Simulation summary

| Compound | Case | Functional | Remark | Energy relative to the bulk rutile (P42/mnm) phase [meV per cation] | Energy of the crystal that it was cut from relative to the bulk rutile (P42/mnm) phase [meV per cation] |
|---|---|---|---|---|---|
| freestanding anatase-phase (I41/amd) TiO₂ nanosheet with (001) faces and 5 cation layers | clean slab | r2SCAN on r2SCAN+rVV10 geometries | not checked against measurements; these methods wrongly put other TiO2 phases below rutile | 375.8 | -42.5 |